Simulation summary

Within PBEsol, hexagonal CaLiP in #194 is found to have a bulk modulus of 53 GPa.
Within SevenNet-l3i5 (machine-learned potential), trigonal Ca₂TeF₂ in #164 is found to have a bulk modulus of 47 GPa.
VMoNi8 in Pmmm was studied in SevenNet-l3i5 (machine-learned potential), where its bulk modulus equals 220 GPa.
hexagonal Mn₃CdGe₂ in #191 was studied in SevenNet-0 (machine-learned potential), where its bulk modulus equals 82 GPa.
Within rVV10, C6H4BClF3PO2 in C2/c is found to have a bulk modulus of 8 GPa.
cubic HfFe₄Co in #216 was studied in PET-OMat-S (machine-learned potential), where its bulk modulus equals 156 GPa.
Within r2SCAN, tetragonal CaAg₆Sn₂ in #123 is found to have a bulk modulus of 71 GPa.
Within r2SCAN, tetragonal Pu₂InSi in #123 (remark: not the ground state; doubtful) is found to have a bulk modulus of 63 GPa.
orthorhombic Ti₃SiO in #63 was studied in SevenNet-0 (machine-learned potential), where its bulk modulus equals 169 GPa.
FePd3Ni4 in I4/mmm was studied in PET-OMat-S (machine-learned potential), where its bulk modulus equals 173 GPa.
tetragonal NaCaIrH₆ in #129 was studied in MACE-MPA-0 (machine-learned potential), where its bulk modulus equals 44 GPa.
Within PBEsol, cubic Y₆Ga₂O in #225 is found to have a bulk modulus of 68 GPa.
Within PBEsol, MnP-type tungsten phosphide in #62 is found to have a bulk modulus of 244 GPa.
Within MACE-MPA-0 (machine-learned potential), Cr2Ru3Rh3Cd4 in Pmmm is found to have a bulk modulus of 145 GPa.
Within SevenNet-l3i5 (machine-learned potential), Fe9CoPt2 in C2/m is found to have a bulk modulus of 173 GPa.
Within MACE-MPA-0 (machine-learned potential), trigonal Hf₆Al₂O in #164 is found to have a bulk modulus of 134 GPa.